DFT results

reaction MoCp(CO)2(NO)* → Mo(cyclo[CCHCHCHCH])(CO)2(NO)* + H* on Mo(321) precovered with 6.6 CO per nm², supercell area of 1.67 nm² by harmonic transition-state theory on RPBE//rev-vdW-DF2 (remark: may be too fast, as any rise to the separated fragments isn't counted) => log10 of the forward rate constant in s⁻¹ at 200 °C -6.3, log10 of the forward rate constant in s⁻¹ at 300 °C -3.0, log10 of the forward rate constant in s⁻¹ at 400 °C -0.7, log10(reaction probability per collision from the gas) at 300 °C, site blocking by the layer ignored -11.5
oxidation of the Ga–P bond in the GaP cluster model Ga(OH)2(H2O)-PH2 by H2O2 in aqueous solution, cluster-continuum, 1 added explicit waters, etchant at 1 M, stepwise oxidative path by r²SCAN-D4/SMD//B3LYP-D4 (remark: this method missed its lab check; includes the metal's uptake of water; the metal may hold too few waters) => relative Gibbs energy of the post-reaction complex (25 °C, separated reactants as zero) -351.8 kJ mol⁻¹
rhombohedral LaAlO3 in R-3c, Hf–vacancy defect pair (Hf_{Al}–Vac_{La}), lowest formation energy configuration for each q by HSE (remark: rough, as the host's stress is far from linear; not checked against measurements) => relaxation volume in charge state -1 with the Fermi level at the valence band maximum 14.3 Å³, charge-state -1 relaxation volume, Fermi level pinned to the conduction band edge 15.7 Å³
hydroxylated (-111) surface of monoclinic ZrO2 with 4.5 bridging OH groups per nm², C atom (bonded to 3 H and N; C-N 1.45 Å; one of 9 alike) of intact adsorbed Ta(NMe2)5, adsorbate coverage of 0.75 per nm² by HSE06 ΔSCF on r²SCAN+rVV10 geometries (remark: its lab check passed, but had no case like this; at best metastable, as a reacted form is lower; a bond of the surface opens) => C 1s binding energy (referenced to the vacuum level of the adsorbate-free surface, calibrated to one measured line) 289.57 eV
HBr on an otherwise clean Ag(111) surface, coverage 0.87 × 10¹⁴ cm⁻², molecular state by r²SCAN+rVV10 => Q_Bader(adsorbate), net -0.06 e, work function shift upon adsorption 0.06 eV
cleavage of Si2H6* to 2 SiH3* on Si-terminated tetragonal MoSi2(112) at 5.6 nm⁻² I precoverage, supercell area of 1.24 nm² by rev-vdW-DF2 (remark: this method missed its lab check on clean surfaces' barriers; the barrier may be far too high, as the path may not begin at the reactant's lowest pose; the surface itself rearranges; the layer rearranges into a higher form than its reference, and a lower one may exist; the search may have missed a lower arrangement of the layer) => E_TS relative to the gas-phase reactant 1.37 eV, change in transition-state energy from the clean surface, with both energies relative to the gas 1.19 eV
wurtzite GaN, Cd–vacancy defect pair (Cd_{Ga}–Vac_{N}), charge +2, atom: N with 3 Ga at 1.89 to 1.93 Å and 1 Cd at 2.14 Å, 2.1 Å from the defect by PBEsol ΔSCF on r²SCAN geometries (remark: such values missed their lab check) => N 1s core-level shift (CLS) referenced to the ideal bulk crystal 0.22 eV
the aqueous cleavage of the B-O bond of B(OH)2-OSi(OH)3 (a cluster model of borosilicate glass) by acid hydrolysis with H3O⁺, 6 further explicit waters, etchant at 1 mol/L, associative path by r²SCAN-D4/SMD//B3LYP-D4 (remark: this method missed its lab check; the change with temperature is unreliable; probably too high, as the hydronium must stay beside the bond) => log10 of the per-bond transition state theory rate in s⁻¹ at 80 °C in 1 M etchant 4.4, log10 of the per-bond transition state theory rate in s⁻¹ at 160 °C in 1 M etchant 4.0
hydroxylated h-La2O3(0001) (10.0 OH nm⁻²), band of the O-H stretch of weakly hydrogen-bonded OH bonded to three La (the higher in wavenumber of 2 such; one mode per cell) at the reacting site before the step O-HfCl3* + H2O → O-HfCl2(OH)* + HCl (earlier: HfCl4 binds at O-H and loses Cl as HCl), 1.2 nm² surface cell by GGA-PBEsol (remark: not checked against measurements; one of several forms of this termination) => absolute IR intensity A per cell (E-field perpendicular to the surface) 18 km/mol
reaction Ru(dmbd)(CO)3* → Ru(CO)3* + dmbd* on Ru(10-15) precovered with 1.2 dmbd per nm², 1.69 nm² cell, dmbd: 2,3-dimethylbutadiene by harmonic transition-state theory on RPBE//rev-vdW-DF2 (remark: an adsorbed state may be short-lived; may be too fast, as any rise to the separated fragments isn't counted) => log10 of the forward rate constant in s⁻¹ at 200 °C 7.2, log10 of the forward rate constant in s⁻¹ at 300 °C 8.1, log10 of the forward rate constant in s⁻¹ at 400 °C 8.7
bulk GaAs (F-43m) in which 3.12% of the gallium sites are occupied by hafnium (impurity density 6.9×10²⁰ cm⁻³), periodic charge-neutral doping, pristine r2SCAN lattice constants, SOC not included by r²SCAN (remark: not checked against measurements; dopant states pin the Fermi level, so the carrier count is an estimate) => conduction band energy at the L point with respect to the CBM in the pristine host 0.409 eV, doping-induced change in the conduction valley offset E_L − E_c -0.009 eV
attack of aqueous F⁻, accompanied by NH4⁺, on SiGe (modeled by the Ge(SiH3)2(OH)-SiH3 cluster) with rupture of the Ge–Si bond, adduct-free direct pathway, 1 M etchant as a preformed complex, 3 added explicit waters by ωB97M-V/C-PCM//B3LYP-D4 (remark: this method missed its lab check; no saddle was found, so a constrained structure stands in for it) => TS1 Gibbs energy minus the sum of the isolated reactant Gibbs energies (Ge-F formation, Ge-Si scission, T = 25 °C) 145.3 kJ mol⁻¹